[scalar-relativistic r²SCAN] an isolated pair of neutral He and Co atoms, lowest electronic state found, relative to the separate atoms (remark: not checked against measurements; r2SCAN's free Co atom has a configuration that isn't the lowest in CCSD(T)): E_int at R = 2.8 Å = 0.041 eV
[transition-state theory on ωB97M-V//r²SCAN+rVV10] OH-terminated a-SiO2, 4.1 OH/nm², etch step (*O)3SiF + H2O(g) → (*O)2SiF(OH) + *OH (H2O breaking the Si-O back bond), at a site where one Si atom starts bonded to F at 1.58, O at 1.60, O at 1.61, O at 1.64 Å, 1.45 nm² cell (remark: r2SCAN+rVV10 missed its lab check on barriers; a higher saddle may lie on the way; one patch of a glass that a learned potential made; one site of one small amorphous model; the reference surface relaxed to a lower form; the surface is metastable, as it has a lower form): log10 r (r in s⁻¹ per free site) from the gas phase at 1 Torr, 25 °C = -11.7, log10 r (r in s⁻¹ per free site) from the gas phase at 1 Torr, 250 °C = -6.1, log10 r (r in s⁻¹ per free site) from the gas phase at 1 Torr, 600 °C = -3.1, log10(k/s⁻¹) from the adsorbed state at 25 °C = -10.4, log10(k/s⁻¹) from the adsorbed state at 250 °C = -0.8, log10(k/s⁻¹) from the adsorbed state at 600 °C = 4.2
[r²SCAN+rVV10] antimony-doped Hf0.5Zr0.5O2, antipolar orthorhombic phase (Pbca), 18.8% of cation sites doped, 4.69% of oxygen sites vacant as compensation, stress-free, one quasi-random Hf13Zr13Sb6O61 cell (remark: the antipolar phase is strongly distorted): effective CN of Sb = 4.5, mean interatomic distance from Sb to its bonded neighbors = 2.130 Å, effective CN of Hf = 6.6, mean interatomic distance from Hf to its bonded neighbors = 2.132 Å, effective CN of Zr = 6.5, mean interatomic distance from Zr to its bonded neighbors = 2.144 Å
[PBEsol + Boltzmann transport] bcc W(110) with one adsorbed Cl atom per cell, 114 Å² surface cell (remark: the same calculation in r2SCAN missed its lab check): degree of diffuse electron scattering, 1 - p (0 when purely specular) = 0.198, surface-scattering contribution to the resistivity–thickness product per surface, thick-film limit, averaged over current directions = 2.66 μΩ cm nm, resistivity increase due to surface scattering times film thickness, per surface, for thick films carrying current along [001] = 2.72 μΩ cm nm, resistivity increase due to surface scattering times film thickness, per surface, for thick films carrying current along [1-10] = 2.61 μΩ cm nm, cross section for diffuse scattering per defect = 15.7 Å², defect contribution to resistivity times film thickness, relative to the clean surface and normalized to 1 defect/nm² = 2.11 μΩ cm nm
[r²SCAN] non-crystalline InGaZnO4 formed by cooling at 270 kelvin per picosecond, In atom (bonded to 6 O at 2.06 to 2.52 Å), defect-free, quenched sample 8 (remark: such values missed their lab check, which had only other elements; a learned potential made the glass): ¹¹⁵In quadrupolar coupling constant C_Q = 220 MHz, asymmetry parameter η of the electric field gradient tensor = 0.58
[ωB97M-V//ωB97X-D3(BJ)] gaseous SiHMe2, name: hydridodimethylsilicon: adiabatic electron affinity (EA_a) = 1.00 eV
[r²SCAN-D4//ωB97X-D3(BJ)] gas-phase dissociative electron attachment e⁻ + TiMeCl2 → TiCl2 + CH3⁻ (remark: not checked against measurements): thermodynamic threshold (T = 0 K) = 2.64 eV
[harmonic transition-state theory on r²SCAN+rVV10//rev-vdW-DF2] reaction of adsorbed Si2H6 with adsorbed F to form adsorbed SiH3SiH2 and adsorbed HF on the Si-terminated (110) facet of Mo5Si3 (remark: the same calculation in rev-vdW-DF2 missed its lab check on barriers; an earlier saddle may be higher; a reactant or product has no intact minimum): log10(k_rev/s⁻¹) at 300 °C, per site at unit coverages = 6.8
[rev-vdW-DF2//r²SCAN+rVV10] clean Co(0001) surface, reaction Ru(C6H6)(chd) → C12H13Ru* + H* (by C-H scission; Ru(C6H6)(chd) = (benzene)(1,3-cyclohexadiene)ruthenium), 0.84 nm² cell (remark: r2SCAN+rVV10 missed its lab check on barriers; a higher saddle may lie on the way; crowded by its periodic images): energy of the transition state with respect to the separated reactants = -0.81 eV
[r²SCAN+rVV10] rearranged bare monoclinic HfO2(001) after replacement of 5.7 O/nm² with 2 Br each, 1.05 nm² cell (remark: a rebuilt layer, which a real surface needn't reach): highest occupied state of the slab's upper half relative to the vacuum level = -7.46 eV, conduction band minimum of the slab's upper half relative to vacuum = -4.00 eV
[harmonic transition-state theory on RPBE//rev-vdW-DF2] reaction SiH4* + Cl* → SiH3* + HCl* on Ni/Si-terminated NiSi(010) (axes b < a < c): log10 of the forward rate coefficient in s⁻¹ per surface site at 200 °C, for unit coverages of the reactants = 0.9, log10 of the forward rate coefficient in s⁻¹ per surface site at 300 °C, for unit coverages of the reactants = 3.1, log10 of the forward rate coefficient in s⁻¹ per surface site at 400 °C, for unit coverages of the reactants = 4.6
[rev-vdW-DF2] free-standing 1T-SnS2 monolayer with N at the S site (remark: not checked against measurements): formation energy for q = 0, chemical potentials from N2 gas and α-S = 2.77 eV
[rev-vdW-DF2//r²SCAN+rVV10] LaCl3(10-10) facet, reaction La(CO)2* + 3 Cl* → La vacancy + LaCl3(CO)2(g) at a top La atom (originally bonded to 8 Cl), 1.96 nm² cell (remark: not checked against measurements; a state may be metastable): energy change on desorption of the etch product = 4.15 eV
[transition-state theory on r²SCAN+rVV10] a-Si3N4 with an areal density of 4.3 per nm² for NH2 and 4.3 per nm² for NH, reaction [CHO2]* + Mo(CO)6 → [CHO2]Mo(CO)5* + CO at a full inhibitor layer of HCOOH (bound by HCOOH + NH2* → CHO2* + NH3; 4.3 per nm²), less one molecule per cell,, 1.16 nm² cell, gas at 10 Pa (remark: not checked against measurements; its edge-sharing tetrahedra may be unusually reactive; one patch of a glass that a learned potential made; the slab has a lower form; with estimated vibrations): log10 of the net rate per site in s⁻¹ at 150 °C, for this reaction in the absence of competing ones = -7.3, log10 of the net rate per site in s⁻¹ at 250 °C, for this reaction in the absence of competing ones = -5.8, log10 of the net rate per site in s⁻¹ at 350 °C, for this reaction in the absence of competing ones = -4.7
[r²SCAN] amorphous In-Ga-Zn oxide (In:Ga:Zn = 1:3:2), O atom (bonded to 1 In, 1 Ga and 2 Zn; 3.08 Å from the defect) at interstitial H (charge -1; as a hydroxyl; nearest metals Zn at 2.3 Å, Ga at 2.4 Å, Ga at 2.4 Å, In at 2.8 Å and In at 3.2 Å) (remark: such values missed their lab check; a learned potential made the glass; metals trap two of the electrons, and in HSE06 such forms are almost never as stable as charge +1; includes a lasting rearrangement of the glass): ¹⁷O quadrupolar coupling constant C_Q = 3.29 MHz, asymmetry parameter η of the electric field gradient tensor = 0.51
[optB88-vdW//rev-vdW-DF2] reaction Al(CH3CH(CH2)CH3)(MeCp)* → Al(MeCp)* + CH3CH(CH2)CH3* on Al/Sc-terminated Al3Sc(111) (remark: the same calculation in rev-vdW-DF2 missed its lab check): forward barrier Ea,fwd, referenced to the adsorbed reactant = 0.75 eV